Q: What does HISS give for PdAg (P21/m) (keeping the AuAg lattice)?
A: The DOS near EF (about ±0.2 eV) is 0.205 states/eV per atom and the ⟨vF⟩ is 9.403 10⁵ m/s.

Q: What does r2SCAN give for palladium(II) selenide (R-3m)?
A: The DOS near EF (about ±0.2 eV) is 0.533 states/eV per atom and the ⟨vF⟩ is 6.672 10⁵ m/s.

Task: estimate the HSE06 result for Pd4Ag5 (Immm) (keeping the Pd4Cu5 lattice).
Answer: DOS near EF (about ±0.2 eV) 0.203 states/eV per atom

Q: What does PBEsol give for In2NSb (R3m)?
A: The DOS near EF (about ±0.2 eV) is 0.380 states/eV per atom and the ⟨vF⟩ is 5.006 10⁵ m/s.

Q: What does mBEEF give for Sb3Te4 (R-3m) (keeping the Sb3Se4 lattice)?
A: The DOS near EF (about ±0.2 eV) is 0.488 states/eV per atom.

Q: What does HSE06+D3(BJ) give for Hf2S3Te (P3m1)?
A: The DOS near EF (about ±0.2 eV) is 0.160 states/eV per atom.

Task: estimate the HSE06 result for BaMn2Si2 (I4/mmm) (remark: doubtful: it relaxed to a cell whose proportions differ from the given one's by over 8%).
Answer: DOS near EF (about ±0.2 eV) 0.108 states/eV per atom and maximum site-projected spin moment 4.368 Bohr magnetons

Task: estimate the HSE06 result for YZnAl (Imm2).
Answer: DOS near EF (about ±0.2 eV) 0.494 states/eV per atom

Task: estimate the HSE06 result for La2RhIn4Si2 (I4/mmm).
Answer: DOS near EF (about ±0.2 eV) 0.323 states/eV per atom

Q: What does WC give for GaCoF6 (R-3) (remark: doubtful: the average over energy may be far from the value at the Fermi level itself, and can even change the other way)?
A: The DOS near EF (about ±0.2 eV) is 0.723 states/eV per atom.

Task: estimate the LDA result for V4Mn (I4/m).
Answer: DOS near EF (about ±0.2 eV) 1.094 states/eV per atom

Q: What does r2SCAN-L give for V4GaC2As (P-6m2)?
A: The DOS near EF (about ±0.2 eV) is 0.573 states/eV per atom.

Q: What does AM05 give for Li2LaSi2 (P4/mmm)?
A: The DOS near EF (about ±0.2 eV) is 0.540 states/eV per atom.

Task: estimate the LDA result for FeIrAs (P-62m) (keeping the FeCoAs lattice).
Answer: DOS near EF (about ±0.2 eV) 0.433 states/eV per atom, spin polarization P close to the Fermi level -68.64 % and maximum site-projected spin moment 1.863 Bohr magnetons

Task: estimate the r2SCAN result for AuCd4 (I4/m).
Answer: DOS near EF (about ±0.2 eV) 0.347 states/eV per atom

Task: estimate the HSE06 result for cubic perovskite CaNbO3.
Answer: DOS near EF (about ±0.2 eV) 0.201 states/eV per atom

Task: estimate the vdW-DF2 result for 1T-platinum diselenide (P-3m1) (+1.8% [1-100]/[11-20] shear strain).
Answer: DOS near EF (about ±0.2 eV) 0.086 states/eV per atom, strain energy 1.034 meV per atom and σ_shear 0.703 GPa

Q: What does PBEsol give for Ce3Ni2B2N3 (I4/mmm) (-0.5% biaxial strain parallel to (001))?
A: The DOS near EF (about ±0.2 eV) is 1.031 states/eV per atom, the strain energy is 0.604 meV per atom and the mean biaxial stress (tension positive) is -1.867 GPa.

Task: estimate the LDA (VWN) result for Hf2Ti2N (Cmmm).
Answer: DOS near EF (about ±0.2 eV) 0.759 states/eV per atom

Task: estimate the HSE06 result for PbCd2SnSe4 (Pmmm).
Answer: DOS near EF (about ±0.2 eV) 0.117 states/eV per atom

Q: What does TPSS give for BaGaO3 (Pm-3m)?
A: The DOS near EF (about ±0.2 eV) is 1.118 states/eV per atom.

Q: What does vdW-DF-cx give for Hf2Mn2Zn (Immm)?
A: The DOS near EF (about ±0.2 eV) is 1.087 states/eV per atom.

Task: estimate the PBEsol result for Al3Sb2Se (Immm) (on the lattice of Sc3Sb2Se).
Answer: DOS near EF (about ±0.2 eV) 0.284 states/eV per atom, shear modulus (VRH average) 35.61 GPa, Hill-averaged Young's modulus 88.33 GPa, Poisson's ratio (Hill) 0.240, vL (polycrystal) 4.617 km s⁻¹ and transverse sound velocity vt of the polycrystalline aggregate 2.700 km s⁻¹

Task: estimate the LDA result for Cr5Fe3 (Cmmm).
Answer: DOS near EF (about ±0.2 eV) 1.104 states/eV per atom, spin polarization P close to the Fermi level 31.22 % and maximum site-projected spin moment 1.820 Bohr magnetons